At the r2SCAN level, an O atom (bonded to 1 In and 2 Ga; 2.89 Å from the defect) at an O vacancy (charge 0; the missing O was bonded to 1 Ga and 3 Zn; nearest metals Zn at 1.7 Å, Zn at 1.8 Å, Ga at 1.8 Å, Zn at 2.6 Å and In at 3.4 Å) in amorphous InGaZnO4 (remark: such values missed their lab check; a learned potential made the glass) shows a NQCC C_Q for ¹⁷O of 5.74 MHz and an asymmetry parameter of the nuclear quadrupole interaction of 0.62.